Computed values

[PBEsol] clean Ru(0001), band of the symmetric C-H stretch of CH3 bonded to Si (one mode per cell) at the reacting site before the step SiMe3* → SiMe2* + Me* (earlier: SiMe3(NMe2) dissociates at its bond to NMe2), supercell cross-section 1.0 nm² (remark: not checked against measurements): per-cell infrared absorption intensity for light polarized normal to the surface = 11 km/mol
[PBE0-D3(BJ) on r2SCAN+rVV10 geometries] MgSiO₃ with an amorphous structure, reaction Si-O + H2 → Si-H + H-O of one molecule with one Si-O bond, for one 1.65 Å Si–O bond chosen for a low-energy transition state, attacked Si bonded to 4 O, leaving O bonded to 1 Si and 2 Mg at 93° and 113° to that bond (remark: the same calculation in r2SCAN+rVV10 missed its lab check on reaction energies; a learned potential made the glass; other bonds change too; the search is unsure in glasses with a metal): ΔrE relative to the infinitely separated molecule and glass, negative if exoergic = 0.98 eV
[PBEsol at r2SCAN's lattice] zinc-blende AlAs (space group F-43m), Be on Al's site next to O on As's site, charge 0, C3v symmetry, local vibrational mode: the 3rd highest of 7 (remark: may lie within the host's longitudinal optical band): ω_harm (64-site cell, 1 k-point) = 408 1/cm
[HISS] V_Ga near the interface of Al₂SiO₅ with the (0001) face of GaN, d = 1.5 Å from interface 2 into GaN, (000-1) N-face of GaN abutting Al₂SiO₅, NN: 4 N (remark: one site in one model; the same calculation in HSE06 missed its lab check): Fermi level position above the GaN VBM where the stable charge state changes between -1 and -2 = 2.48 eV
[rev-vdW-DF2] bare (0001) surface of β-Si₃N₄, band of the C-H stretch of CH3 bonded to two Si (the 3rd highest in wavenumber of 3 such; one mode per cell) at the reacting site after the step SiMe3(NMe2) → SiMe3* + NMe2*, supercell cross-section 1.5 nm² (remark: not checked against measurements; the product may have lower forms): per-cell infrared absorption intensity for light polarized normal to the surface = 26 km/mol
[r2SCAN] monoclinic Ga₂O₃, Li–Li complex (Li_{Ga}–Liᵢ), Ga site (6 × O, 1.94–2.08 Å), q = -1: Bader partial charge q on one gallium atom lying 3.1 Å from the defect center = 2.00 e, average Bader charge of 2 Ga atoms 3.7 Å from the defect center = 1.90 e, Bader partial charge q on one oxygen atom lying 4.1 Å from the defect center = -1.30 e
[r2SCAN] amorphous In-Ga-Zn oxide (In:Ga:Zn = 2:1:2), O atom (bonded to 1 In, 1 Ga and 1 Zn; to 1 In, 1 Ga and 2 Zn without the defect; 2.48 Å from the defect) at an O vacancy holding one H (charge -1; as H on metal; the missing O was bonded to 1 In, 1 Ga and 1 Zn; nearest metals Ga at 1.5 Å, Zn at 1.9 Å, In at 2.0 Å, Zn at 3.4 Å and Zn at 3.7 Å) (remark: not checked against measurements; a learned potential made the glass; it may ionize in a larger cell; metals trap two of the electrons, and in HSE06 such forms are almost never as stable as charge +1; without the cell's charged background, about 0.2 eV higher per unit of positive charge; with the core hole its sign may differ): O 1s binding energy shift without final-state effects, relative to the O average in the defect-free film = -0.15 eV, O 1s binding energy shift in the initial-state approximation, relative to the same atom without the defect = -0.29 eV
[r2SCAN] 2H-WSe₂ (space group P6₃/mmc, hexagonal), Mo–H complex (Mo_{W}–Hᵢ), 2H phase, experimental lattice parameters, +1 charge state, Cs symmetry: ⟨d(H–W)⟩ over 3 W neighbors of the defect H = 1.911 Å, total spin magnetic moment = 0 μ_B
[r2SCAN+rVV10] free-standing (001) slab of polar orthorhombic (Pca21) ZrO₂ with 6 cation layers, c-axis polarization, 1×2 cell (53 Å²) containing 1 O vacancy and 2 Sc in place of Zr, the dopants in the outermost cation plane on the P+ side, with 2 OH⁻ adsorbed on P+ and 2 H⁺ on P− (remark: not checked against measurements; includes a lasting rearrangement of the host; sensitive to the arrangement of H): ΔE_vac(doped) − ΔE_vac(undoped) with ΔE_vac taken as positive minus negative polar face = 0.14 eV
[RPBE on rescaled r2SCAN geometries] an extra Ar atom in amorphous Ta4N5, mean over cells, without zero-point energy (remark: not checked against measurements; a cell of the glass isn't fully settled; the settled glass's own saddles weren't calculated, which makes the barrier unsure; a most stable site has a host atom moved to another place, and a lower one may have been missed; leaves out a cell with no converged saddle; for H in metallic glasses such barriers are mostly above the measured ones; a learned potential made the glass): activation energy for diffusion Qd = 4.83 eV
[r2SCAN] BAs (F-43m) with 6.25% of the B atoms replaced by Zn (2.3×10²¹ cm⁻³), periodically repeated neutral dopants, lattice constants fixed at the undoped r2SCAN values, no SOC (remark: not checked against measurements): energy of the VBM above the Fermi level for the undoped host at the same hole concentration, assuming rigid bands = 0.596 eV, N(EF) of the undoped host with rigid bands at the same hole concentration = 6.4e+21 per eV per cm³
[r2SCAN on r2SCAN+rVV10 geometries] pristine hexagonal La₂O₃(0001), Cl atom (in ClF; bonded to F, and to La of the surface) of reacted ClF3 (split into ClF (on La) and 2 × F (on La)), 0.83 nm⁻² coverage (remark: other products may be lower): ground-state QTAIM charge of Cl = 0.33 e
[LC-ωPBE-D3(BJ)/SMD//B3LYP-D4] Si(OH)₃-NHSiH₃ + H₃O⁺ acid hydrolysis reaction in water (Si–N cleavage, silicon nitride cluster model), no further explicit waters, etchant at 1 mol/L, associative path (remark: this method missed its lab check; the change with temperature is unreliable; with so few waters the barrier may be far off; ωB97M-V's Si-N barriers are far below those from measured etch rates): log10 of the Eyring rate constant per bond (s⁻¹) at 80 °C and 1 M etchant = 4.0, log10 of the Eyring rate constant per bond (s⁻¹) at 160 °C and 1 M etchant = 5.7
[ωB97M-V/SMD//B3LYP-D4] third intermediate in the aqueous cleavage of the Ti-O bond of TiF3-OSi(OH)3 (a cluster model of a silicate of Ti) by H2O2 (keeping its O-O bond), 3 further explicit waters, etchant at 1 mol/L, a path on which the metal first binds the new group; at this point: with the bond whole and a new group other than water on the metal: Wiberg bond index of the Ti–O bond to the leaving group = 0.26, IAO net charge q(Ti) of the central atom = 1.56 e, IAO-derived partial atomic charge on the O being displaced = -0.87 e
[r2SCAN] amorphous indium zinc oxide with an atomic In:Zn ratio of 1:2, Zn atom (bonded to 4 O; to 5 O without the defect; 3.27 Å from the defect) at interstitial H (charge -1; as H on metal; nearest metals Zn at 1.6 Å, In at 2.2 Å, Zn at 2.4 Å, In at 3.1 Å and Zn at 3.1 Å) (remark: not checked against measurements; a learned potential made the glass; usually not the lowest form at this charge; without the cell's charged background, about 0.2 eV higher per unit of positive charge; with the core hole its sign may differ): Zn 1s binding energy shift without final-state effects, relative to the Zn average in the defect-free film = 0.45 eV, Zn 1s binding energy shift in the initial-state approximation, relative to the same atom without the defect = 0.71 eV
[HSE06 ΔSCF on r2SCAN+rVV10 geometries] monoclinic HfO₂ (-111) surface after fluorination (18.3 × 10¹⁴ F atoms/cm²), C atom (bonded to 3 H and N; 5.7 Å above the adsorbate-free surface's top heavy atom; one of 5 alike) of intact adsorbed HfCp(NMe2)3, 0.76 nm⁻² coverage (remark: its lab check passed, but had no case like this; the surface is metastable, as it has a lower form; a bond of the surface opens): C 1s BE (vs. E_vac of the adsorbate-free surface, one-point calibration to experiment) = 292.37 eV
[optB86b-vdW] bilayer of H-MoSeTe (Se-Mo-Te from the bottom) sliding from AbA BaB to AbA CbC stacking, anion positions in capital letters, lowest atomic plane first (remark: not checked against measurements; sensitive to the choice of valence shells): interlayer binding energy for AbA BaB stacking = 26.06 meV/Å^2, interlayer slip barrier from AbA BaB stacking = 34.65 meV per unit cell, sliding barrier per area (initial stacking AbA BaB) = 3.450 meV/Å^2, sliding energy barrier from AbA CbC stacking = 4.04 meV per unit cell, peak shear stress between the layers on leaving the AbA BaB registry = 681 MPa
[rev-vdW-DF2] cyclo[CH(SiCl₃)CHCHCHCH]* → cyclo[CH(SiCl₂)CHCHCHCH]* + Cl* on the Mo/Si-terminated tetragonal MoSi₂(110) surface (remark: this method missed its lab check; the barrier may be far too high, as the path may not begin at the reactant's lowest pose; DFT didn't follow the whole path; the saddle is mainly another motion than the bond's breaking): intrinsic activation energy of the surface step, from the adsorbed reactant = 0.40 eV, ETS relative to the gas-phase reactant = -1.42 eV
[PBEsol] clean Rh(111), band of the Al-Cl stretch of Cl bonded to Al (one mode per cell) at the reacting site after the step AlCl3 → AlCl2* + Cl*, supercell cross-section 1.0 nm² (remark: not checked against measurements; the product may have lower forms): per-cell infrared absorption intensity for light polarized normal to the surface = 50 km/mol
[rev-vdW-DF2] the reaction SiI2CH3* → SiICH3* + I* on Si-terminated C49-TiSi2(021) (axes a < c < b) (remark: this method missed its lab check; the surface itself rearranges): intrinsic activation energy of the surface step, from the adsorbed reactant = 0.22 eV
[LAK on r2SCAN geometries] amorphous In-Ga-Zn oxide (In:Ga:Zn = 2:1:3), Zn atom (bonded to 4 O; to 5 O without the defect; 2.42 Å from the defect) at interstitial H (charge -1; as H on metal; nearest metals Zn at 1.6 Å, In at 1.9 Å, Zn at 2.4 Å, Zn at 2.5 Å and Ga at 2.9 Å) (remark: such values missed their lab check; a learned potential made the glass; usually not the lowest form at this charge): ⁶⁷Zn quadrupole coupling C_Q (eQV_zz/h) = 21.0 MHz
[r2SCAN] amorphous indium zinc oxide with an atomic In:Zn ratio of 1:3, O atom (bonded to 1 In and 3 Zn at 1.90 to 2.17 Å), undefected host, quenched structure no. 5 (remark: such values missed their lab check; a learned potential made the glass): ¹⁷O NMR quadrupolar coupling parameter C_Q = 1.06 MHz, η (EFG) = 0.24
[HISS] In_P near the Al₂O₃/In-terminated InP(001) interface, 7.8 Å into the InP from interface 2, the lower cation-terminated (001) face of InP against Al2O3, at a site bonded to 4 In, Fermi level at the VBM of InP, against tetragonal In and black P (remark: one site in one model; includes a wider rearrangement of the stack; its depth differs with its charge; a hybrid's energy for a metal is a doubtful reference; not checked against measurements): E_f (q = +4) = 1.42 eV
[r2SCAN] ZrHfO₄ (space group Pc, monoclinic), C replacing O, O site, 2 Hf + 2 Zr neighbours at a mean 2.19 Å, net moment 0 μB at charge +4 and 1 μB at charge +3, metastable form at charge +4 (remark: it has rearranged away from the named sites; such values missed their lab check): reorganization energy in charge state +4, from the optimized geometry of charge state +3 = 1.31 eV, SHR in charge state +4, from the geometry of charge state +3 = 36, ħΩ (charge +4, +4/+3 configuration coordinate) = 31 meV, reorganization energy in charge state +3, from the optimized geometry of charge state +4 = 1.36 eV, SHR in charge state +3, from the geometry of charge state +4 = 34, ħΩ (charge +3, +4/+3 configuration coordinate) = 36 meV
[r2SCAN] single interstitial Mo atom in a-Y₂O₃, average of the lowest-energy sites of the cells (remark: not checked against measurements; a learned potential made the glass; an electronic state is unsure): (+2/+3) thermodynamic transition level above the valence band edge = 2.81 eV, (+1/+2) thermodynamic transition level above the valence band edge = 2.95 eV
[r2SCAN] 4H-SiC (space group P63mc), Mg on Si's site next to vanadium (V, which isn't a vacancy) on Si's site, 4H polytype, charge 0, Cs symmetry, local vibrational mode: the 2nd highest of 3, mostly of atoms other than the defect's Mg, in a phonon gap (remark: its lab check passed, but had no case like this; a nearby empty level may soften the modes too much): harmonic wavenumber shift Δν̃ of the ²⁶Mg-labelled defect relative to the ²⁴Mg defect = -0.9 1/cm, Δν_harm (¹²C→¹³C, one C at 2.08 Å from defect Mg) = -14.7 1/cm
[RPBE] Al substituting for Si at the coincidence interface of tetragonal MoSi₂(110) with Ru(0001), 1 solute per 1.24 nm², 7:19 surface unit cell match, twist angle 4.2°, Ru strain 1.6% and 1.3% (remark: the same calculation in r2SCAN missed its lab check; an idealized interface, with no sites tried inside the Ru; the conductor would break within itself first): Rice-Wang ΔW_sep per solute, solute retained on the cleaved MoSi₂ surface (< 0 embrittling) = -0.14 eV
[PBEsol ΔSCF on r2SCAN+rVV10 geometries] bare Cu2O(111), Cl atom (in CH3AlCl; bonded to Al, and to Cu of the surface) of reacted AlMe2Cl (split into CH3AlCl (on Cu and O) and CH3O (with O from the slab, with no bond to the surface)), coverage 0.81 per nm² (remark: not checked against measurements; another termination may be more stable; the surface is metastable, as it has a lower form; other products may be lower): Cl 2p3/2 core-level shift vs. gas-phase dimethylaluminum chloride (Cl bonded to Al) = -0.54 eV
[PBEsol on r2SCAN+rVV10 geometries] perovskite SrZrO3 with 4 Sn for Zr in 8 formula units, one quasi-random cell, stress-free, space group P-1, pseudocubic axes a ≤ b ≤ c (remark: not checked against measurements): average a-axis dynamical effective charge of strontium = 2.48 e, mean Born effective charge Z*bb of Sr = 2.53 e, avg. Sr Born effective charge (BEC, cc component) = 2.54 e, average a-axis dynamical effective charge of zirconium = 5.73 e, mean Born effective charge Z*bb of Zr = 5.73 e, avg. Zr Born effective charge (BEC, cc component) = 5.72 e
[r2SCAN+rVV10 on rescaled rev-vdW-DF2 geometries] In in place of one Al atom 5.7 Å below the Al-terminated NiAl(100) surface (remark: the same calculation in rev-vdW-DF2 missed its lab check on pure metals; the clean slab may be magnetic): In-on-Al defect formation energy E_f (chemical potentials: gas-phase InH₃ − 3/2 H₂ for In, elemental solid for Al) = -0.38 eV
[r2SCAN+rVV10 with HSE06 band edges] 2H-MoTe₂, B replacing Mo, chemical potentials referenced to the elemental phases (remark: not checked against measurements): defect formation energy E^f for a mid-gap Fermi level = 4.02 eV, most stable charge state with the Fermi level at midgap = 0.00 e
[r2SCAN on r2SCAN+rVV10 geometries] F–Si(100)(2×1) with one Si–F bond per dimer atom, surface F atom (bonded to Si, and to Al of the adsorbate; 0.1 Å above the adsorbate-free surface's top heavy atom) beside intact adsorbed AlMe3, 0.85 nm⁻² coverage (remark: at best metastable, as a reacted form is lower): ground-state QTAIM charge of F = -0.91 e, QTAIM charge of F in the presence of the core hole, including the hole's charge = -0.12 e